Calculated properties

With DFT-r2SCAN, we obtain for Nb₅Ru₂V (space group I4/mmm, No. 139) (remark: metallic, and in good metals electrons carry most of the heat) a K/μ of 2.67, a longitudinal wave velocity of 5.97 km s⁻¹, a speed of sound (transverse waves) of 2.98 km s⁻¹, a mean sound velocity vm of 3.35 km s⁻¹, a θD of 394 K and a minimum lattice thermal conductivity of 1.0 W/(m·K). Calculations on tetragonal MoO₆Pr₂ (space group I4₁/acd, No. 142) with DFT-r2SCAN yield a K/μ of 2.19, a longitudinal wave velocity of 5.45 km s⁻¹, a speed of sound (transverse waves) of 2.90 km s⁻¹, a mean sound velocity vm of 3.25 km s⁻¹, a θD of 395 K and a minimum lattice thermal conductivity of 1.0 W/(m·K). With DFT-r2SCAN, we obtain for AuMg₅Pt₄ (space group P4/mmm, No. 123) (remark: metallic, and in good metals electrons carry most of the heat) a K/μ of 2.20, a longitudinal wave velocity of 4.19 km s⁻¹, a speed of sound (transverse waves) of 2.23 km s⁻¹, a mean sound velocity vm of 2.49 km s⁻¹, a θD of 295 K and a minimum lattice thermal conductivity of 0.76 W/(m·K). With DFT-r2SCAN, we obtain for Sr2Pt4AlGe3 (space group P-4m2) (remark: metallic, and in good metals electrons carry most of the heat) a K/μ of 3.92, a longitudinal wave velocity of 3.80 km s⁻¹, a speed of sound (transverse waves) of 1.66 km s⁻¹, a mean sound velocity vm of 1.87 km s⁻¹, a θD of 207 K and a minimum lattice thermal conductivity of 0.55 W/(m·K). With r2SCAN+rVV10, we obtain for Au₃Rb₃Sb₂ (space group R-3m, No. 166) a K/μ of 2.33, a longitudinal wave velocity of 2.24 km s⁻¹, a speed of sound (transverse waves) of 1.17 km s⁻¹, a mean sound velocity vm of 1.31 km s⁻¹, a θD of 122 K and a minimum lattice thermal conductivity of 0.25 W/(m·K). Calculations on MnRh₃Zn₂ (space group Cmmm, No. 65) with DFT-r2SCAN (remark: metallic, and in good metals electrons carry most of the heat) yield a K/μ of 2.20, a longitudinal wave velocity of 5.46 km s⁻¹, a speed of sound (transverse waves) of 2.90 km s⁻¹, a mean sound velocity vm of 3.24 km s⁻¹, a θD of 406 K and a minimum lattice thermal conductivity of 1.1 W/(m·K). Calculations on Ca₂CuZn (space group Amm2, No. 38) with DFT-r2SCAN (remark: metallic, and in good metals electrons carry most of the heat) yield a K/μ of 2.30, a longitudinal wave velocity of 4.08 km s⁻¹, a speed of sound (transverse waves) of 2.14 km s⁻¹, a mean sound velocity vm of 2.39 km s⁻¹, a θD of 244 K and a minimum lattice thermal conductivity of 0.54 W/(m·K). Calculations on Bi₆O₂₀P₄Sr (space group P-1, No. 2) with DFT-r2SCAN yield a K/μ of 1.72, a longitudinal wave velocity of 4.15 km s⁻¹, a speed of sound (transverse waves) of 2.37 km s⁻¹, a mean sound velocity vm of 2.64 km s⁻¹, a θD of 328 K and a minimum lattice thermal conductivity of 0.86 W/(m·K). Calculations on Bi₂Pd₉Sc (space group P4/mmm, No. 123) with DFT-r2SCAN (remark: metallic, and in good metals electrons carry most of the heat) yield a K/μ of 2.98, a longitudinal wave velocity of 4.26 km s⁻¹, a speed of sound (transverse waves) of 2.05 km s⁻¹, a mean sound velocity vm of 2.30 km s⁻¹, a θD of 268 K and a minimum lattice thermal conductivity of 0.71 W/(m·K). Calculations on MnPdTe₂ (space group R3m, No. 160) with r2SCAN+rVV10 (remark: metallic, and in good metals electrons carry most of the heat) yield a K/μ of 2.66, a longitudinal wave velocity of 2.77 km s⁻¹, a speed of sound (transverse waves) of 1.39 km s⁻¹, a mean sound velocity vm of 1.55 km s⁻¹, a θD of 157 K and a minimum lattice thermal conductivity of 0.35 W/(m·K). Calculations on Ge₄Mn₄Y₃ (space group Immm, No. 71) with DFT-r2SCAN (remark: metallic, and in good metals electrons carry most of the heat) yield a K/μ of 1.33, a longitudinal wave velocity of 5.31 km s⁻¹, a speed of sound (transverse waves) of 3.26 km s⁻¹, a mean sound velocity vm of 3.59 km s⁻¹, a θD of 401 K and a minimum lattice thermal conductivity of 0.93 W/(m·K). With DFT-r2SCAN, we obtain for Ga₃Ni₄Ta (space group R-3m, No. 166) (remark: metallic, and in good metals electrons carry most of the heat) a K/μ of 3.40, a longitudinal wave velocity of 5.01 km s⁻¹, a speed of sound (transverse waves) of 2.31 km s⁻¹, a mean sound velocity vm of 2.60 km s⁻¹, a θD of 333 K and a minimum lattice thermal conductivity of 0.99 W/(m·K).